Relaxed structures from a DFT study of these cases:
- (1,3-cyclohexadiene)(p-cymene)ruthenium adsorbed on a full inhibitor layer of bis(dimethylamino)dimethylsilane (bound by SiMe2(NMe2)2 → SiC4H12N* + C2H6N*; 1.1 per nm²) on bare TiN(100)
- the reaction Ru(cymene)(chd) → Ru(cymene)* + chd* (Ru(cymene)(chd) = (1,3-cyclohexadiene)(p-cymene)ruthenium) at a full inhibitor layer of bis(dimethylamino)dimethylsilane (bound by SiMe2(NMe2)2 → SiC4H12N* + C2H6N*; 1.1 per nm²) on bare TiN(100)
- the reaction [C2H6N]* + Ru(cymene)(chd) → [C2H6N]Ru(cymene)* + chd (Ru(cymene)(chd) = (1,3-cyclohexadiene)(p-cymene)ruthenium) at a full inhibitor layer of bis(dimethylamino)dimethylsilane (bound by SiMe2(NMe2)2 → SiC4H12N* + C2H6N*; 1.1 per nm²) on bare TiN(100)
- the reaction Ru(cymene)(chd) → Ru(chd)* + cymene* (Ru(cymene)(chd) = (1,3-cyclohexadiene)(p-cymene)ruthenium) at a full inhibitor layer of bis(dimethylamino)dimethylsilane (bound by SiMe2(NMe2)2 → SiC4H12N* + C2H6N*; 1.1 per nm²) on bare TiN(100)
- (1,3-cyclohexadiene)(p-cymene)ruthenium adsorbed on a full inhibitor layer of bis(dimethylamino)dimethylsilane (bound by SiMe2(NMe2)2 → SiC4H12N* + C2H6N*; 1.1 per nm²), less one molecule per cell, on bare TiN(100)
- the reaction Ru(cymene)(chd) → Ru(cymene)* + chd* (Ru(cymene)(chd) = (1,3-cyclohexadiene)(p-cymene)ruthenium) at a full inhibitor layer of bis(dimethylamino)dimethylsilane (bound by SiMe2(NMe2)2 → SiC4H12N* + C2H6N*; 1.1 per nm²), less one molecule per cell, on bare TiN(100)
- the reaction Ru(cymene)(chd) → Ru(chd)* + cymene* (Ru(cymene)(chd) = (1,3-cyclohexadiene)(p-cymene)ruthenium) at a full inhibitor layer of bis(dimethylamino)dimethylsilane (bound by SiMe2(NMe2)2 → SiC4H12N* + C2H6N*; 1.1 per nm²), less one molecule per cell, on bare TiN(100)
- the reaction [C2H6N]* + Ru(cymene)(chd) → [C2H6N]Ru(cymene)* + chd (Ru(cymene)(chd) = (1,3-cyclohexadiene)(p-cymene)ruthenium) at a full inhibitor layer of bis(dimethylamino)dimethylsilane (bound by SiMe2(NMe2)2 → SiC4H12N* + C2H6N*; 1.1 per nm²), less one molecule per cell, on bare TiN(100)

They can include metastable forms and reference structures, such as a clean host or a free molecule. Learned potentials proposed many of the starting structures, and made any amorphous part.

A slab (C6H18N82SiTi80), relaxed in r2SCAN+rVV10 with the first 80 atoms held:
187
Lattice="13.3585 0 0 0 13.3585 0 0 0 25" pbc="T T F"
N 0 0 6
N 6.679 0 6
Ti 4.676 0.668 6
Ti 11.355 0.668 6
N 2.672 1.336 6
N 9.351 1.336 6
Ti 0.668 2.004 6
Ti 7.347 2.004 6
N 5.343 2.672 6
N 12.023 2.672 6
Ti 3.34 3.34 6
Ti 10.019 3.34 6
N 1.336 4.008 6
N 8.015 4.008 6
Ti 6.011 4.676 6
Ti 12.691 4.676 6
N 4.008 5.343 6
N 10.687 5.343 6
Ti 2.004 6.011 6
Ti 8.683 6.011 6
N 0 6.679 6
N 6.679 6.679 6
Ti 4.676 7.347 6
Ti 11.355 7.347 6
N 2.672 8.015 6
N 9.351 8.015 6
Ti 0.668 8.683 6
Ti 7.347 8.683 6
N 5.343 9.351 6
N 12.023 9.351 6
Ti 3.34 10.019 6
Ti 10.019 10.019 6
N 1.336 10.687 6
N 8.015 10.687 6
Ti 6.011 11.355 6
Ti 12.691 11.355 6
N 4.008 12.023 6
N 10.687 12.023 6
Ti 2.004 12.691 6
Ti 8.683 12.691 6
Ti 0 0 8.112
Ti 6.679 0 8.112
N 4.676 0.668 8.112
N 11.355 0.668 8.112
Ti 2.672 1.336 8.112
Ti 9.351 1.336 8.112
N 0.668 2.004 8.112
N 7.347 2.004 8.112
Ti 5.343 2.672 8.112
Ti 12.023 2.672 8.112
N 3.34 3.34 8.112
N 10.019 3.34 8.112
Ti 1.336 4.008 8.112
Ti 8.015 4.008 8.112
N 6.011 4.676 8.112
N 12.691 4.676 8.112
Ti 4.008 5.343 8.112
Ti 10.687 5.343 8.112
N 2.004 6.011 8.112
N 8.683 6.011 8.112
Ti 0 6.679 8.112
Ti 6.679 6.679 8.112
N 4.676 7.347 8.112
N 11.355 7.347 8.112
Ti 2.672 8.015 8.112
Ti 9.351 8.015 8.112
N 0.668 8.683 8.112
N 7.347 8.683 8.112
Ti 5.343 9.351 8.112
Ti 12.023 9.351 8.112
N 3.34 10.019 8.112
N 10.019 10.019 8.112
Ti 1.336 10.687 8.112
Ti 8.015 10.687 8.112
N 6.011 11.355 8.112
N 12.691 11.355 8.112
Ti 4.008 12.023 8.112
Ti 10.687 12.023 8.112
N 2.004 12.691 8.112
N 8.683 12.691 8.112
Ti 4.692 0.663 10.225
Ti 11.356 0.667 10.211
N 2.677 1.331 10.241
N 9.355 1.339 10.234
Ti 0.67 2.004 10.222
Ti 7.339 1.991 10.235
N 5.343 2.669 10.237
N 12.022 2.673 10.237
Ti 3.341 3.328 10.223
Ti 10.02 3.343 10.213
N 1.334 4.009 10.237
N 8.016 4.011 10.236
Ti 6.006 4.671 10.228
Ti 12.687 4.68 10.216
N 10.687 5.346 10.237
N 4.007 5.351 10.238
Ti 2.005 6.011 10.218
Ti 8.688 6.019 10.216
N 0.003 6.68 10.239
N 6.679 6.68 10.238
Ti 11.359 7.346 10.221
Ti 4.682 7.373 10.208
N 2.67 8.015 10.236
N 9.343 8.019 10.24
Ti 0.664 8.685 10.219
Ti 7.312 8.696 10.22
N 12.022 9.351 10.236
Ti 3.372 10.012 10.23
Ti 10.022 10.014 10.217
N 1.341 10.683 10.238
N 8.016 10.686 10.239
Ti 6.003 11.351 10.241
Ti 12.688 11.355 10.21
N 4.009 12.023 10.24
N 10.682 12.023 10.238
Ti 2.01 12.69 10.231
Ti 8.663 12.699 10.235
N 6.677 13.353 10.244
N 13.357 13.357 10.237
N 5.344 9.353 10.261
Ti 2.58 1.367 12.23
Ti 9.375 1.357 12.225
Ti 12.033 2.673 12.231
Ti 5.361 2.768 12.234
Ti 1.335 4.024 12.228
Ti 8.032 4.014 12.223
Ti 3.986 5.349 12.224
Ti 10.685 5.343 12.23
Ti 0.002 6.68 12.232
Ti 6.678 6.666 12.227
Ti 2.671 8.02 12.229
Ti 9.356 8.012 12.226
Ti 12.021 9.354 12.229
Ti 1.309 10.687 12.223
Ti 8.018 10.67 12.227
Ti 3.971 11.931 12.24
Ti 10.679 12.025 12.23
Ti 13.345 13.345 12.228
N 4.667 7.324 12.325
Ti 6.808 13.345 12.315
N 11.359 0.671 12.384
N 0.662 2.007 12.4
N 7.353 2.017 12.371
N 3.333 3.343 12.386
N 10.027 3.345 12.389
N 6.011 4.683 12.403
N 12.69 4.682 12.385
N 2 6.017 12.388
N 8.689 6.015 12.387
N 11.355 7.347 12.385
N 0.661 8.684 12.386
N 7.355 8.675 12.363
N 3.328 10.016 12.372
N 10.02 10.012 12.388
N 6.014 11.357 12.352
N 12.685 11.353 12.386
N 1.996 12.691 12.387
N 8.709 12.687 12.4
Ti 5.359 9.324 12.54
N 4.657 0.678 12.685
Si 4.905 0.539 14.394
N 5.281 9.142 14.53
N 6.616 0.065 14.65
H 3.187 9.024 14.673
H 3.964 11.559 14.748
H 7.354 2.039 14.86
H 5.136 3.025 14.886
H 7.351 9.177 14.908
H 6.213 11.349 14.857
H 8.556 0.758 15.069
H 4.043 7.53 15.148
H 7.914 11.822 15.055
H 2.783 12.827 15.126
C 4.087 8.638 15.165
C 3.842 12.565 15.176
C 7.516 1.046 15.269
C 4.598 2.158 15.29
H 3.535 2.411 15.252
C 6.429 8.764 15.321
C 6.876 12.111 15.261
H 6.561 7.664 15.366
H 4.029 8.941 16.223
H 4.121 12.46 16.23
H 4.89 2.068 16.341
H 7.382 1.073 16.359
H 6.334 9.107 16.364
H 6.754 12.153 16.352

A slab (C22H40N82RuSiTi80), relaxed in r2SCAN+rVV10 with the first 80 atoms held:
226
Lattice="13.3585 0 0 0 13.3585 0 0 0 27.5" pbc="T T F"
N 0 0 6
N 6.679 0 6
Ti 4.676 0.668 6
Ti 11.355 0.668 6
N 2.672 1.336 6
N 9.351 1.336 6
Ti 0.668 2.004 6
Ti 7.347 2.004 6
N 5.343 2.672 6
N 12.023 2.672 6
Ti 3.34 3.34 6
Ti 10.019 3.34 6
N 1.336 4.008 6
N 8.015 4.008 6
Ti 6.011 4.676 6
Ti 12.691 4.676 6
N 4.008 5.343 6
N 10.687 5.343 6
Ti 2.004 6.011 6
Ti 8.683 6.011 6
N 0 6.679 6
N 6.679 6.679 6
Ti 4.676 7.347 6
Ti 11.355 7.347 6
N 2.672 8.015 6
N 9.351 8.015 6
Ti 0.668 8.683 6
Ti 7.347 8.683 6
N 5.343 9.351 6
N 12.023 9.351 6
Ti 3.34 10.019 6
Ti 10.019 10.019 6
N 1.336 10.687 6
N 8.015 10.687 6
Ti 6.011 11.355 6
Ti 12.691 11.355 6
N 4.008 12.023 6
N 10.687 12.023 6
Ti 2.004 12.691 6
Ti 8.683 12.691 6
Ti 0 0 8.112
Ti 6.679 0 8.112
N 4.676 0.668 8.112
N 11.355 0.668 8.112
Ti 2.672 1.336 8.112
Ti 9.351 1.336 8.112
N 0.668 2.004 8.112
N 7.347 2.004 8.112
Ti 5.343 2.672 8.112
Ti 12.023 2.672 8.112
N 3.34 3.34 8.112
N 10.019 3.34 8.112
Ti 1.336 4.008 8.112
Ti 8.015 4.008 8.112
N 6.011 4.676 8.112
N 12.691 4.676 8.112
Ti 4.008 5.343 8.112
Ti 10.687 5.343 8.112
N 2.004 6.011 8.112
N 8.683 6.011 8.112
Ti 0 6.679 8.112
Ti 6.679 6.679 8.112
N 4.676 7.347 8.112
N 11.355 7.347 8.112
Ti 2.672 8.015 8.112
Ti 9.351 8.015 8.112
N 0.668 8.683 8.112
N 7.347 8.683 8.112
Ti 5.343 9.351 8.112
Ti 12.023 9.351 8.112
N 3.34 10.019 8.112
N 10.019 10.019 8.112
Ti 1.336 10.687 8.112
Ti 8.015 10.687 8.112
N 6.011 11.355 8.112
N 12.691 11.355 8.112
Ti 4.008 12.023 8.112
Ti 10.687 12.023 8.112
N 2.004 12.691 8.112
N 8.683 12.691 8.112
Ti 4.694 0.662 10.23
Ti 11.359 0.664 10.213
N 2.679 1.332 10.237
N 9.355 1.339 10.233
Ti 0.669 1.998 10.225
Ti 7.337 1.989 10.234
N 5.346 2.669 10.235
N 12.024 2.674 10.234
Ti 3.35 3.325 10.218
Ti 10.025 3.341 10.207
N 1.334 4.006 10.238
N 8.016 4.011 10.238
Ti 6.004 4.672 10.225
Ti 12.672 4.693 10.222
N 4.007 5.35 10.236
Ti 2.006 6.012 10.215
Ti 8.705 6.023 10.221
N 6.683 6.678 10.239
Ti 4.683 7.371 10.205
N 2.668 8.017 10.234
Ti 0.647 8.678 10.223
Ti 7.307 8.698 10.216
Ti 3.376 10.011 10.226
Ti 10.026 10.008 10.214
N 1.341 10.682 10.238
N 8.015 10.687 10.238
Ti 6.001 11.354 10.235
Ti 12.689 11.362 10.211
N 4.007 12.024 10.237
N 10.679 12.023 10.238
Ti 2.009 12.694 10.227
Ti 8.66 12.7 10.233
N 0 13.356 10.227
N 6.677 13.353 10.24
N 10.685 5.346 10.266
N 0.006 6.678 10.261
Ti 11.362 7.346 10.264
N 9.342 8.021 10.264
N 5.343 9.353 10.26
N 12.021 9.356 10.259
Ti 9.364 1.349 12.221
Ti 2.592 1.363 12.225
Ti 12.039 2.662 12.229
Ti 5.361 2.765 12.234
Ti 1.344 4.004 12.223
Ti 8.023 4.007 12.221
Ti 3.989 5.347 12.223
Ti 6.674 6.66 12.228
N 11.349 7.367 12.246
Ti 2.677 8.029 12.229
Ti 1.32 10.687 12.22
Ti 8.012 10.683 12.226
Ti 3.971 11.936 12.237
Ti 10.666 12.036 12.233
Ti 13.357 13.35 12.229
N 12.714 4.638 12.341
Ti 0.067 6.655 12.319
N 4.669 7.322 12.318
Ti 9.31 8.041 12.287
Ti 12.019 9.411 12.302
N 6.007 11.359 12.347
Ti 6.803 13.344 12.314
N 11.354 0.667 12.362
N 0.669 2.003 12.39
N 7.35 2.015 12.374
N 3.341 3.339 12.385
N 10.02 3.333 12.372
N 6.011 4.682 12.401
Ti 10.675 5.326 12.359
N 2.01 6.013 12.401
N 8.664 6.005 12.361
N 0.691 8.698 12.359
N 7.348 8.68 12.376
N 3.329 10.02 12.363
N 10.007 10.038 12.364
N 12.687 11.361 12.398
N 2.003 12.694 12.379
N 8.705 12.69 12.397
Ti 5.35 9.329 12.524
N 4.66 0.677 12.682
Ru 11.501 7.113 14.14
Si 4.916 0.524 14.393
N 5.214 9.124 14.514
N 6.619 0.03 14.637
H 13.153 13.105 14.582
H 11.255 1.64 14.652
H 10.563 4.456 14.712
H 3.115 9.12 14.652
H 3.984 11.541 14.73
H 6.166 11.316 14.837
H 7.414 1.983 14.877
H 5.203 2.991 14.901
H 7.272 9.072 14.949
H 3.881 7.55 15.028
H 7.881 11.756 15.016
H 11.569 11.906 15.034
H 8.576 0.658 15.092
C 3.99 8.651 15.115
H 2.789 12.802 15.084
H 0.928 0.987 15.153
H 3.577 2.428 15.247
H 12.541 2.754 15.184
C 10.716 5.421 15.208
H 6.449 7.523 15.188
C 6.852 12.062 15.232
C 3.846 12.547 15.155
C 7.543 0.98 15.277
C 4.631 2.141 15.296
C 6.331 8.626 15.278
H 8.646 5.905 15.361
C 0.202 0.239 15.475
C 11.788 2.033 15.524
H 12.881 5.021 15.456
C 12.054 5.698 15.636
H 9.821 10.384 15.77
C 9.527 5.9 16.012
C 11.048 12.124 15.963
H 0.714 12.817 16.042
H 11.07 2.568 16.148
C 12.272 7.005 16.161
C 11.138 7.851 16.199
H 9.006 8 16.229
H 3.947 8.883 16.191
H 4.106 12.442 16.214
C 12.443 0.878 16.288
H 4.911 2.039 16.349
H 6.752 12.103 16.325
H 7.4 0.997 16.365
H 13.277 7.359 16.361
H 6.204 8.829 16.353
C 10.061 11.244 16.39
H 11.318 8.891 16.452
C 9.777 7.311 16.585
C 11.395 13.24 16.727
H 9.309 5.189 16.822
H 12.893 1.297 17.196
H 7.88 9.95 17.268
C 9.395 11.438 17.599
H 9.683 7.294 17.681
C 10.71 0.087 17.924
C 8.383 10.45 18.095
C 9.729 12.562 18.353
H 10.96 0.949 18.535
H 8.864 9.672 18.696
H 7.629 10.928 18.722
H 9.224 12.74 19.298
